Calculated properties

We ran r2SCAN+rVV10 on a parallel bilayer of MgBr2 on ZrSe2 with its upper layer shifted 5/12 of the cell's long diagonal from AbC CaB stacking (sites lettered from the bottom, anions upper-case, strained to a shared lattice, AbC AbC at 1/3) (remark: not checked against measurements) and found that its total energy relative to the AbC AbC-stacked bilayer is 8.51 meV per unit cell, its interlayer distance between facing atomic planes is 3.291 Å and its electrostatic potential difference (vacuum above minus vacuum below) is 114.6 mV.

When a parallel bilayer of CdI2-type ZnBr2 on HfSe2 with its upper layer shifted 5/6 of the cell's long diagonal from AbC CaB stacking (sites lettered from the bottom, anions upper-case, strained to a shared lattice, AbC AbC at 1/3) is calculated with r2SCAN+rVV10 (remark: not checked against measurements), the total energy relative to the AbC AbC-stacked bilayer is 41.95 meV per unit cell, the interlayer distance between facing atomic planes is 3.572 Å and the electrostatic potential difference (vacuum above minus vacuum below) is 83.6 mV.

We ran r2SCAN+rVV10 on a parallel bilayer of CdI2-type CaCl2 with its upper layer shifted 5/6 of the cell's long diagonal from AbC CaB stacking (sites lettered from the bottom, anions upper-case, AbC AbC at 1/3) (remark: not checked against measurements) and found that its total energy relative to the AbC AbC-stacked bilayer is 36.86 meV per unit cell and its interlayer distance between facing atomic planes is 3.419 Å.

When a SnSSe monolayer (Se-Sn-S from the bottom) on SnS2, the upper layer displaced by 5/6 of the long diagonal of the cell relative to AbC CaB stacking (sites lettered from the bottom, anions upper-case, strained to a shared lattice, AbC AbC at 1/3) is calculated with r2SCAN+rVV10 (remark: not checked against measurements), the total energy relative to the AbC AbC-stacked bilayer is 49.71 meV per unit cell, the interlayer distance between facing atomic planes is 3.554 Å and the electrostatic potential difference (vacuum above minus vacuum below) is -301.8 mV.

We ran rev-vdW-DF2 in Quantum ESPRESSO on VASP's geometries on a parallel bilayer of CdI2-type ZnBr2 on SnS2 midway between AbC AbC and AbC BcA stacking (sites labeled bottom to top, uppercase for anions and lowercase for cations, strained to the same lattice parameter) (remark: not checked against measurements; sensitive to the choice of valence shells) and found that its total energy relative to the AbC AbC-stacked bilayer is 15.63 meV per unit cell.

We ran r2SCAN+rVV10 on a bilayer of BiTeI (I-Bi-Te from the bottom) on BiTeI (Te-Bi-I from the bottom) midway between AbC AbC and AbC BcA stacking (stacking notation starts at the bottom, capitals mark anions) (remark: not checked against measurements) and found that its total energy relative to the AbC AbC-stacked bilayer is 17.91 meV per unit cell and its interlayer distance between facing atomic planes is 3.496 Å.

When a parallel bilayer of CaI2 in AbC CaB stacking (sites lettered from the bottom, anions in capitals) is calculated with LDA (remark: not checked against measurements), the total energy relative to the AbC AbC-stacked bilayer is 63.85 meV per unit cell and the interlayer distance between facing atomic planes is 4.048 Å.

We ran LDA on an AbC CaB-stacked parallel bilayer of MgBr2 over SnSe2 (sites labeled bottom to top, uppercase for anions and lowercase for cations, strained to the same lattice parameter) (remark: not checked against measurements) and found that its total energy relative to the AbC AbC-stacked bilayer is 51.79 meV per unit cell, its interlayer distance between facing atomic planes is 3.756 Å and its electrostatic potential difference (vacuum above minus vacuum below) is 67.8 mV.